Computed values

Task: estimate the HISS result for a (010) slab of Ca2PtP [Amm2] (film 4.3 angstroms in thickness) (remark: doubtful: it includes the strain energy of another functional's geometry).
Answer: surface energy per unit area 0.78 J/m^2

Task: estimate the HSE06+D3(BJ) result for a neutral selenium interstitial (Se_i) in Hf4ZrSe6Te4 [P3m1] (45-atom host supercell).
Answer: density of states within about 0.4 eV of the Fermi energy 0.096 states/eV per atom

Task: estimate the HSE12s result for LaScGa6 [P4/mmm].
Answer: density of states within about 0.4 eV of the Fermi energy 0.372 states/eV per atom

Task: estimate the N12 result for a (010) slab of Co6Ga5Al [Cmmm] (film 18.1 angstroms in thickness) (remark: doubtful: it includes the strain energy of another functional's geometry).
Answer: surface energy per unit area 1.81 J/m^2

Task: estimate the HSE result for a (010) slab of Ga2AlB2P5 [Cm] (film 5.3 angstroms in thickness).
Answer: surface energy per unit area 1.04 J/m^2

Q: What does GGA-PBEsol give for a neutral Ga vacancy in YRhGa [Pnma] (24-atom cell)?
A: The density of states within about 0.4 eV of the Fermi energy is 0.599 states/eV per atom.

Task: estimate the HISS+SOC result for the (0001) surface of Nb4W3 [R-3m] (6.5 Å film).
Answer: electron work function 4.08 eV

Q: What does PET-OMat-S (machine-learned potential) give for a (101) slab of CrSi (chromium monosilicide) [P4/nmm] (film 10.3 angstroms in thickness)?
A: The surface energy per unit area is 2.64 J/m^2.

Q: What does HSE12s give for ScSe [P63/mmc]?
A: The density of states within about 0.4 eV of the Fermi energy is 0.376 states/eV per atom.

Task: estimate the r²SCAN result for a neutral vacancy on the copper sublattice (V_Cu) in MgCuIn4 [I4/mcm] (24-atom host supercell).
Answer: average outward displacement of the defect's nearest neighbors -0.037 Å and displacement d_max of the most displaced host atom 0.052 Å

Q: What does HISS give for Sc3Ir2In3 [P-62m]?
A: The theoretical energy band gap is 0.00 eV.

Q: What does r²SCAN give for the (110) surface of CaAuAgIn [F-43m] (4.9 Å film)?
A: The density of states within about 0.2 eV of the Fermi energy is 0.500 states/eV per atom.

Task: estimate the r²SCAN result for Ni5Cu2 [C2/m].
Answer: net spin moment 0.45 Bohr magnetons per atom

Q: What does r2SCAN+rVV10 give for a substitutional nickel impurity at the gallium site (Ni_Ga) in CuHg2GaSe4 [I-4] (1 of 5 replaced)?
A: The substitutional energy is 1.57 eV.

Task: estimate the r²SCAN result for a neutral aluminum interstitial (Al_i) in In2Ga3Al2Sb7 [Imm2] (28-atom host supercell) (remark: doubtful).
Answer: net spin magnetisation per cell 0.092 μB and highest spin moment of any atom 0.016 μB

Task: estimate the optB88-vdW result for a (11-20) slab of YScAu2Ga2 [P-3m1] (film 4.4 angstroms in thickness).
Answer: electron work function 4.33 eV

Task: estimate the GGA-PBEsol result for Cr2ZnC [P63/mmc].
Answer: density of states within about 0.4 eV of the Fermi energy 0.837 states/eV per atom

Task: estimate the r²SCAN result for a neutral vacancy on the gallium sublattice (V_Ga) (3-fold site) in Sr6Ga5N [R-3c] (24-atom host supercell).
Answer: average outward displacement of the defect's nearest neighbors 0.003 Å and displacement d_max of the most displaced host atom 0.111 Å

Task: estimate the r2SCAN+SOC result for a substitutional aluminum impurity at the zinc site (Al_Zn) in Sc4AgZn [P4/mmm] (1 of 4 replaced) (remark: doubtful: it includes the strain energy of another functional's geometry).
Answer: substitutional energy -0.18 eV

Task: estimate the PET-OMAD-S (machine-learned potential) result for a substitutional germanium impurity at the tantalum site (Ge_Ta) in anti-CdI2-type ditantalum carbide (1 of 18 replaced).
Answer: substitutional energy 3.23 eV

Task: estimate the GGA-PBEsol result for a substitutional yttrium impurity at the titanium site (Y_Ti) (15-fold site) in Ti5Ge3 [P63/mcm] (1 of 20 replaced).
Answer: density of states within about 0.4 eV of the Fermi energy 0.732 states/eV per atom

Q: What does HSE give for neutral arsenic on the antimony site (As_Sb) in Hf4Sb2AsP [P-3m1] (32-atom host supercell) (remark: doubtful)?
A: The density of states within about 0.4 eV of the Fermi energy is 0.206 states/eV per atom.

Task: estimate the HSE result for a (110) slab of Fe2CoPtB2 [Fmm2] (film 5.5 angstroms in thickness).
Answer: density of states within about 0.2 eV of the Fermi energy 0.275 states/eV per atom, spin polarization ratio near the Fermi energy 0.25 % and highest spin moment of any atom 3.208 μB

Q: What does r2SCAN-L give for neutral gold on the zirconium site (Au_Zr) in ZrAuGa [P3m1] (54-site supercell, all Δμ = 0 relative to the elemental phases) (remark: doubtful: it includes the strain energy of another functional's geometry)?
A: The formation energy E_f is 2.21 eV.